Computed values

Task: estimate the LDA result for CaWO4 in I4_1/a.
Answer: average electron effective mass 3.77 m_e

Task: estimate the HSE result for SrLa2SnO6 in R3 (+2% (0001) biaxial strain).
Answer: average electron effective mass 0.50 m_e

Task: estimate the GGA-PBEsol result for ZnAg2SiTe3S in P1.
Answer: average electron effective mass 0.10 m_e

Task: estimate the r²SCAN+D3(BJ)-ATM result for C6H16B2Cl4N2 in P-1 (+4.5% equibiaxial strain in (001), other strain components zero).
Answer: average electron effective mass 1.17 m_e

Task: estimate the EV93 result for ordered GaSe0.75S0.25 in P6_3mc.
Answer: average electron effective mass 0.21 m_e

Q: What does rVV10 give for CO2 in Pbcn (2 GPa)?
A: The average electron effective mass is 0.73 m_e.

Q: What does GGA-PBEsol give for chalcopyrite CdSiP2 (uniaxially strained by -1.6% along [110])?
A: The average electron effective mass is 0.33 m_e.

Q: What does GGA-PBEsol give for BaCa3Se4 in Imma?
A: The average electron effective mass is 0.40 m_e.

Q: What does r²SCAN give for Li4HF3 in Pm-3m (uniaxially strained by +0.75% along [111]) (remark: doubtful: the differences between the cells may be largely numerical noise or rounding)?
A: The average electron effective mass is 1.30 m_e.

Q: What does r²SCAN give for GeO2 in C2/m (uniaxially strained by +0.5% along [001])?
A: The average electron effective mass is 0.53 m_e.

Q: What does r²SCAN give for LiGaMn2O6 in R3 (in the ferromagnetic phase)?
A: The average electron effective mass is 1.02 m_e.

Task: estimate the rev-vdW-DF2 result for As2S3 in Pnma (on the lattice of Sb2S3).
Answer: average electron effective mass 0.36 m_e

Task: estimate the revTPSS result for Pb3Ti2SnO9 in Cm (-4.5% strain along [001], no Poisson relaxation).
Answer: average electron effective mass 1.30 m_e

Task: estimate the HSEsol result for In2O3 in Cmc2_1 (+3% equibiaxial strain in (001), other strain components zero).
Answer: average electron effective mass 0.28 m_e
Measurements on unstrained In2O3 (Ia-3) find an electron mass of 0.3 m_e (crystalline).

Task: estimate the HSE result for PdSnF6 in R-3m.
Answer: average electron effective mass 0.61 m_e

Q: What does r²SCAN give for Ga3Al2As2Sb3 in I-4m2?
A: The average electron effective mass is 0.06 m_e.